Computed values

- •Ga≡As3 defect near the Al$_2$O$_3$/In$_{0.5}$Ga$_{0.5}$As(110) interface, 1.2 Å into the In0.5Ga0.5As from interface 1, the upper (110) face of In0.5Ga0.5As against Al2O3, total charge 0, reaction: Ga-H + H′2 → Ga-H′ + HH′: RPBE (remark: one path at one site in one model; not checked against measurements) forward activation energy 0.67 eV, reverse barrier 1.22 eV, reaction energy ΔE$_r$ (E$_{FS}$ − E$_{IS}$) -0.55 eV